Q: What does r²SCAN+rVV10 give for DyBiSe3 (space group R3m, no. 160)?
A: The shear modulus is 21 GPa and the Young's modulus is 52 GPa.

Q: What does r2SCAN meta-GGA give for KSr4(BO3)3 (space group Ama2, no. 40)?
A: The shear modulus is 44 GPa and the Young's modulus is 113 GPa.

Q: What does r²SCAN+rVV10 give for Mg3Cd2In6 (space group P-1)?
A: The shear modulus is 6 GPa and the Young's modulus is 18 GPa.

Task: estimate the r²SCAN+rVV10 result for Na24Er7YBr48 (space group P-1, no. 2).
Answer: shear modulus 11 GPa and Young's modulus 27 GPa

Task: estimate the r²SCAN+rVV10 result for YScSe2 (space group R-3m).
Answer: shear modulus 40 GPa and Young's modulus 104 GPa

Task: estimate the r²SCAN+rVV10 result for YCoZn11 (space group C2/m).
Answer: shear modulus 53 GPa and Young's modulus 135 GPa

Task: estimate the r²SCAN+rVV10 result for AgCd2GaSe4 (space group Cm, no. 8).
Answer: shear modulus 14 GPa and Young's modulus 39 GPa

Task: estimate the r2SCAN meta-GGA result for olivine-type Mg2SiS4.
Answer: shear modulus 33 GPa and Young's modulus 85 GPa

Task: estimate the r²SCAN+U result for spinel cobalt orthogermanate.
Answer: shear modulus 78 GPa and Young's modulus 206 GPa

Q: What does r²SCAN+rVV10 give for ordered PbBr0.5Cl1.5 (space group C2/m, no. 12)?
A: The shear modulus is 5 GPa and the Young's modulus is 14 GPa.

Task: estimate the r2SCAN meta-GGA result for Ta3GeC2 (space group P63/mmc, no. 194).
Answer: shear modulus 114 GPa and Young's modulus 297 GPa

Q: What does r2SCAN meta-GGA give for Ba3Pd6In5 (space group Immm, no. 71)?
A: The shear modulus is 17 GPa and the Young's modulus is 46 GPa.